DFT results

| compound | space group | functional | result |
|---|---|---|---|
| Ba4AgAu | P4/mmm | r2SCAN | ω_p 2.87 eV; Fermi-surface rms average of v_F 3.98 ×10⁵ m/s; resistivity–mean free path product (ρλ) 25.4 ×10⁻¹⁶ Ω m²; min. plasma freq. 2.70 eV; largest principal plasma frequency 2.95 eV; ρλ product along the best axis 24.1 ×10⁻¹⁶ Ω m² |
| Li2PdBr5 | Cmcm | r²SCAN+rVV10 | ω_p 2.37 eV; Fermi-surface rms average of v_F 8.49 ×10⁵ m/s; resistivity–mean free path product (ρλ) 74.0 ×10⁻¹⁶ Ω m²; min. plasma freq. 0.16 eV; largest principal plasma frequency 4.08 eV; ρλ product along the best axis 25.0 ×10⁻¹⁶ Ω m² |
| Sc4Nb2Sn3N3 | C2/c | r2SCAN | ω_p 2.90 eV; Fermi-surface rms average of v_F 3.75 ×10⁵ m/s; resistivity–mean free path product (ρλ) 24.6 ×10⁻¹⁶ Ω m²; min. plasma freq. 1.69 eV; largest principal plasma frequency 3.61 eV; ρλ product along the best axis 17.6 ×10⁻¹⁶ Ω m² |
| HfTiMn2 | Fm-3m | r2SCAN | ω_p 5.69 eV; Fermi-surface rms average of v_F 3.87 ×10⁵ m/s; resistivity–mean free path product (ρλ) 7.08 ×10⁻¹⁶ Ω m²; spin polarization of the current 31 % |
| Y2PS | P4/mmm | r2SCAN | ω_p 5.00 eV; Fermi-surface rms average of v_F 8.54 ×10⁵ m/s; resistivity–mean free path product (ρλ) 17.2 ×10⁻¹⁶ Ω m²; min. plasma freq. 4.92 eV; largest principal plasma frequency 5.16 eV; ρλ product along the best axis 16.8 ×10⁻¹⁶ Ω m² |
| CrNi₅Sb | P4/mmm | r2SCAN | ω_p 3.24 eV; Fermi-surface rms average of v_F 3.22 ×10⁵ m/s; resistivity–mean free path product (ρλ) 17.5 ×10⁻¹⁶ Ω m²; min. plasma freq. 2.93 eV; largest principal plasma frequency 3.38 eV; ρλ product along the best axis 16.2 ×10⁻¹⁶ Ω m² |
| Sc5CAs2 | Pbam | r2SCAN | ω_p 2.10 eV; Fermi-surface rms average of v_F 2.25 ×10⁵ m/s; resistivity–mean free path product (ρλ) 27.8 ×10⁻¹⁶ Ω m²; min. plasma freq. 1.44 eV; largest principal plasma frequency 2.70 eV; ρλ product along the best axis 17.9 ×10⁻¹⁶ Ω m² |
| ZrTi4Co5 | P4/mmm | r2SCAN | ω_p 3.86 eV; Fermi-surface rms average of v_F 3.76 ×10⁵ m/s; resistivity–mean free path product (ρλ) 13.5 ×10⁻¹⁶ Ω m²; min. plasma freq. 2.74 eV; largest principal plasma frequency 4.31 eV; ρλ product along the best axis 11.0 ×10⁻¹⁶ Ω m² |
| Sc₆Pt₅Sn | P2/m | r2SCAN | ω_p 4.14 eV; Fermi-surface rms average of v_F 4.72 ×10⁵ m/s; resistivity–mean free path product (ρλ) 14.8 ×10⁻¹⁶ Ω m²; min. plasma freq. 3.51 eV; largest principal plasma frequency 5.07 eV; ρλ product along the best axis 10.3 ×10⁻¹⁶ Ω m² |
| Sm₂Zn₆Ge₃ | P6̄2m | r2SCAN | ω_p 1.91 eV; Fermi-surface rms average of v_F 4.35 ×10⁵ m/s; resistivity–mean free path product (ρλ) 63.0 ×10⁻¹⁶ Ω m²; min. plasma freq. 1.75 eV; largest principal plasma frequency 2.20 eV; ρλ product along the best axis 49.9 ×10⁻¹⁶ Ω m² |
| Zr₅Ga₃O | P6₃/mcm | r2SCAN | ω_p 2.34 eV; Fermi-surface rms average of v_F 2.54 ×10⁵ m/s; resistivity–mean free path product (ρλ) 25.1 ×10⁻¹⁶ Ω m²; min. plasma freq. 2.06 eV; largest principal plasma frequency 2.82 eV; ρλ product along the best axis 16.4 ×10⁻¹⁶ Ω m² |
| Sr₂MgPtO₆ | Fm3̄m | r2SCAN | ω_p 1.97 eV; Fermi-surface rms average of v_F 2.43 ×10⁵ m/s; resistivity–mean free path product (ρλ) 31.2 ×10⁻¹⁶ Ω m² |
| Sr₂Pd₆PTe | Pmmn | r2SCAN | ω_p 2.94 eV; Fermi-surface rms average of v_F 4.51 ×10⁵ m/s; resistivity–mean free path product (ρλ) 27.9 ×10⁻¹⁶ Ω m²; min. plasma freq. 1.76 eV; largest principal plasma frequency 3.47 eV; ρλ product along the best axis 20.8 ×10⁻¹⁶ Ω m² |
| Y₂AgSn | P2₁/m | r2SCAN | ω_p 2.18 eV; Fermi-surface rms average of v_F 3.42 ×10⁵ m/s; resistivity–mean free path product (ρλ) 38.6 ×10⁻¹⁶ Ω m²; min. plasma freq. 1.97 eV; largest principal plasma frequency 2.49 eV; ρλ product along the best axis 28.2 ×10⁻¹⁶ Ω m² |
| Hf₃Ti₃Sn | P6₃/m | r2SCAN | ω_p 1.37 eV; Fermi-surface rms average of v_F 1.33 ×10⁵ m/s; resistivity–mean free path product (ρλ) 38.2 ×10⁻¹⁶ Ω m²; min. plasma freq. 1.35 eV; largest principal plasma frequency 1.40 eV; ρλ product along the best axis 36.9 ×10⁻¹⁶ Ω m² |
| Mg4Pd2CuAu | R-3m | r2SCAN | ω_p 7.77 eV; Fermi-surface rms average of v_F 10.9 ×10⁵ m/s; resistivity–mean free path product (ρλ) 9.06 ×10⁻¹⁶ Ω m²; min. plasma freq. 7.70 eV; largest principal plasma frequency 7.81 eV; ρλ product along the best axis 9.02 ×10⁻¹⁶ Ω m² |
| MgPd₂ZnAl₂ | P3̄m1 | r2SCAN | ω_p 6.78 eV; Fermi-surface rms average of v_F 10.5 ×10⁵ m/s; resistivity–mean free path product (ρλ) 11.8 ×10⁻¹⁶ Ω m²; min. plasma freq. 5.68 eV; largest principal plasma frequency 7.27 eV; ρλ product along the best axis 10.4 ×10⁻¹⁶ Ω m² |
| Pd₆Ag₂P | Fm3̄m | r2SCAN | ω_p 4.26 eV; Fermi-surface rms average of v_F 5.64 ×10⁵ m/s; resistivity–mean free path product (ρλ) 15.9 ×10⁻¹⁶ Ω m² |
| V2AlC MAX phase | P63/mmc | r2SCAN | ω_p 4.07 eV; Fermi-surface rms average of v_F 3.46 ×10⁵ m/s; resistivity–mean free path product (ρλ) 11.7 ×10⁻¹⁶ Ω m²; min. plasma freq. 2.18 eV; largest principal plasma frequency 4.74 eV; ρλ product along the best axis 8.85 ×10⁻¹⁶ Ω m² |
| Pd₄Zn | Fdd2 | r2SCAN | ω_p 2.89 eV; Fermi-surface rms average of v_F 2.08 ×10⁵ m/s; resistivity–mean free path product (ρλ) 14.9 ×10⁻¹⁶ Ω m²; min. plasma freq. 2.72 eV; largest principal plasma frequency 3.14 eV; ρλ product along the best axis 13.5 ×10⁻¹⁶ Ω m² |
| MnPdAu | Cm | r2SCAN | ω_p 4.74 eV; Fermi-surface rms average of v_F 6.73 ×10⁵ m/s; resistivity–mean free path product (ρλ) 15.4 ×10⁻¹⁶ Ω m²; min. plasma freq. 3.50 eV; largest principal plasma frequency 5.85 eV; ρλ product along the best axis 10.1 ×10⁻¹⁶ Ω m² |
| SrCaCuGe₂Si | Fmmm | r2SCAN | ω_p 1.80 eV; Fermi-surface rms average of v_F 4.47 ×10⁵ m/s; resistivity–mean free path product (ρλ) 69.9 ×10⁻¹⁶ Ω m²; min. plasma freq. 1.40 eV; largest principal plasma frequency 2.11 eV; ρλ product along the best axis 52.4 ×10⁻¹⁶ Ω m² |
| RuNb₃S₆ | P6₃22 | r2SCAN | ω_p 1.16 eV; Fermi-surface rms average of v_F 1.95 ×10⁵ m/s; resistivity–mean free path product (ρλ) 84.4 ×10⁻¹⁶ Ω m²; min. plasma freq. 0.60 eV; largest principal plasma frequency 1.82 eV; ρλ product along the best axis 39.8 ×10⁻¹⁶ Ω m² |
| Fe₃Ni₆Ga | P2₁/m | r2SCAN | ω_p 4.71 eV; Fermi-surface rms average of v_F 4.06 ×10⁵ m/s; resistivity–mean free path product (ρλ) 12.8 ×10⁻¹⁶ Ω m²; min. plasma freq. 4.46 eV; largest principal plasma frequency 4.90 eV; ρλ product along the best axis 9.44 ×10⁻¹⁶ Ω m² |
| Na₄PaPu₃S₈ | R3̄m | r2SCAN | ω_p 0.33 eV; Fermi-surface rms average of v_F 0.32 ×10⁵ m/s; resistivity–mean free path product (ρλ) 199 ×10⁻¹⁶ Ω m²; min. plasma freq. 0.25 eV; largest principal plasma frequency 0.36 eV; ρλ product along the best axis 163 ×10⁻¹⁶ Ω m² |
| RuAuAl2 | Cmmm | r2SCAN | ω_p 5.84 eV; Fermi-surface rms average of v_F 7.69 ×10⁵ m/s; resistivity–mean free path product (ρλ) 11.6 ×10⁻¹⁶ Ω m²; min. plasma freq. 4.61 eV; largest principal plasma frequency 7.34 eV; ρλ product along the best axis 7.24 ×10⁻¹⁶ Ω m² |
| Sc₆Cu₅Ga | Cmmm | r2SCAN | ω_p 3.88 eV; Fermi-surface rms average of v_F 4.04 ×10⁵ m/s; resistivity–mean free path product (ρλ) 14.0 ×10⁻¹⁶ Ω m²; min. plasma freq. 3.79 eV; largest principal plasma frequency 3.97 eV; ρλ product along the best axis 13.2 ×10⁻¹⁶ Ω m² |
| TaPd₆Cu₃ | P2₁/m | r2SCAN | ω_p 2.96 eV; Fermi-surface rms average of v_F 3.52 ×10⁵ m/s; resistivity–mean free path product (ρλ) 21.8 ×10⁻¹⁶ Ω m²; min. plasma freq. 2.43 eV; largest principal plasma frequency 3.28 eV; ρλ product along the best axis 18.4 ×10⁻¹⁶ Ω m² |
| AgSn₃Te₄ | I4/mmm | r²SCAN+rVV10 | ω_p 3.67 eV; Fermi-surface rms average of v_F 6.15 ×10⁵ m/s; resistivity–mean free path product (ρλ) 23.2 ×10⁻¹⁶ Ω m²; min. plasma freq. 3.57 eV; largest principal plasma frequency 3.72 eV; ρλ product along the best axis 23.0 ×10⁻¹⁶ Ω m² |
| MnNiRhZn | F-43m | r2SCAN | ω_p 4.56 eV; Fermi-surface rms average of v_F 5.47 ×10⁵ m/s; resistivity–mean free path product (ρλ) 13.3 ×10⁻¹⁶ Ω m²; spin polarization of the current 17 % |
| FeNi₃Rh | Cmcm | r2SCAN | ω_p 5.10 eV; Fermi-surface rms average of v_F 3.61 ×10⁵ m/s; resistivity–mean free path product (ρλ) 8.96 ×10⁻¹⁶ Ω m²; min. plasma freq. 4.19 eV; largest principal plasma frequency 5.77 eV; ρλ product along the best axis 6.49 ×10⁻¹⁶ Ω m² |
| LuPdZn | P6̄2m | r2SCAN | ω_p 3.99 eV; Fermi-surface rms average of v_F 4.05 ×10⁵ m/s; resistivity–mean free path product (ρλ) 14.8 ×10⁻¹⁶ Ω m²; min. plasma freq. 3.49 eV; largest principal plasma frequency 4.83 eV; ρλ product along the best axis 9.59 ×10⁻¹⁶ Ω m² |